vdW-DF2 run on AlIrNiY2(100) surface (Imm2), slab thickness = 8.3 Å finished: WF = 3.79 eV
DFT (LDA) run on AsAuZr4(101) surface (P4/mcc), slab thickness = 4.2 Å finished: WF = 3.51 eV
DFT-PBEsol run on Co3Fe3Mn(11-20) surface (R3m), slab thickness = 6.1 Å (remark: doubtful) finished: WF = 4.30 eV
DFT-PBEsol run on AuPd3Sn(001) surface (C2/c), slab thickness = 4.6 Å finished: WF = 5.03 eV
DFT-HSE06 run on CaIr4Si2(001) surface (P4_2/mnm), slab thickness = 7.6 Å finished: WF = 4.62 eV
optB88-vdW run on WReSe3S, sheet (remark: doubtful) finished: WF = 4.21 eV
DFT-PBEsol run on Co7Mn3(101) surface (P4/mmm), slab thickness = 4.8 Å (remark: not the ground state; doubtful) finished: WF = 4.51 eV
DFT-HSE06 run on AuInTe3Zr, slab cut parallel to the (010) plane, ≈8-Å-thick layer with the outermost In substituted by Hg, indices in the ordered crystal's lattice basis finished: WF = 5.39 eV
r2SCAN+rVV10 run on HfSe2Te2Ti (Cm), 2D slab, 3-layer finished: WF = 5.12 eV
DFT-r2SCAN run on GaHfSc2(110) surface (P4/mmm), slab thickness = 9.0 Å finished: WF = 3.70 eV
BEEF-vdW run on NbNi4(100) surface (Imma), slab thickness = 7.6 Å finished: WF = 4.87 eV
DFT-HSE06 run on Ca4LaSe5, (001) film, about 15 Å thick ({100} on the underlying cubic axes), with Sr for the outermost Ca finished: WF = 1.99 eV
DFT-PBEsol run on NbW2(100) surface (Cmmm), slab thickness = 9.5 Å finished: WF = 4.31 eV
DFT-HSE06 run on PdNi3In6 (P3m1), (11-20) surface, 8.8 Å film finished: WF = 4.36 eV
DFT-r2SCAN run on YInBi2 (P4/mmm), (110) surface, 11.8 Å film finished: WF = 3.81 eV
DFT-PBEsol run on Pd7Rh2(10-10) surface (P-31m), slab thickness = 16.3 Å finished: WF = 4.80 eV
BLYP run on O′3-type Co2Na3O6Sb(010) surface, slab thickness = 4.5 Å finished: WF = 3.04 eV
DFT-PBEsol run on Fe4Ge2Hf(100) surface (P4_2/mnm), slab thickness = 10.4 Å finished: WF = 4.57 eV
DFT-r2SCAN run on PdZn5(010) surface (Amm2), slab thickness = 7.0 Å finished: WF = 4.31 eV
DFT-r2SCAN run on orthorhombic CoSe2 (Pnnm), (010) surface, 8.6 Å film finished: WF = 5.27 eV
DFT-HSE06 run on Pt4S3Se5, In substituting for Pt (In(Pt)) (site 3 of 4) in a sheet, on 1 of 12 sublattice sites (remark: doubtful) finished: WF = 6.02 eV
DFT-r2SCAN run on CoTi(010) surface (Pnma), slab thickness = 8.1 Å finished: WF = 4.45 eV
DFT-HSE06 run on RuO2 (ruthenium(IV) oxide) (P4_2/mnm), (110) facet, slab thickness = 12.6 Å finished: WF = 5.97 eV [experiment: RuO2 (P42/mnm): work function 4.9 eV]
DFT-HSE06 run on Hf3Zn2(101) surface (P4/mmm), slab thickness = 6.3 Å finished: WF = 4.10 eV
r2SCAN+rVV10 run on MnSbTi(001) surface (Pnma), slab thickness = 11.7 Å (remark: doubtful: the run may have ended in a false, metastable or unconverged electronic or spin state) finished: WF = 3.96 eV
DFT-r2SCAN run on Heusler TiCo2Al (Fm-3m), (110) surface, 6.1 Å film finished: WF = 4.46 eV
HSEsol run on Sc3Zn2Ga (P4/mmm), (110) surface, 7.0 Å film finished: WF = 4.08 eV
DFT-r2SCAN run on Co3Zn2Ge2, (0001) film, about 13 Å thick (on the ordered crystal's own axes), with Hg for the outermost Zn finished: WF = 4.42 eV
DFT-PBEsol run on PtNi3 (I4/mmm), (100) surface, 7.2 Å film finished: WF = 5.19 eV
HLE17 run on FeNi6(10-11) surface (R-3), slab thickness = 4.1 Å finished: WF = 4.72 eV
DFT-PBEsol run on Cd2Sr, slab cut parallel to the (110) plane, about 11 Å thick, with magnesium in place of the outermost cadmium finished: WF = 3.00 eV
DFT-HSE06 run on La3Pd6Zn2Al, (10-10) film, about 10 Å thick (on the ordered crystal's own axes), with Sc for the outermost La (remark: doubtful: the cells may differ in a second way, such as a distortion that only some of them made, so their differences needn't come from the stated change) finished: WF = 4.07 eV